## Gd$_{20}$O$_{23}$(O$_{2}$)$_{7}$ (C2/m)
r²SCAN+rVV10 results
largest atomic moment: 6.84 μB
magnetisation: 0.00 T
lead of parallel spins over the best other order: -3 meV per magnetic atom

## Mg2Hg8SeS9 (P-4)
r²SCAN+rVV10 results
volume: 25.2 Å³/atom

## AgNb$_{2}$Se$_{4}$(001) (Cm)
r2SCAN meta-GGA results
surface energy: 0.40 J/m2

## Mg$_{3}$Mn$_{3}$V$_{4}$O$_{16}$ (R32)
r²SCAN+U results
volume: 11.4 Å³/atom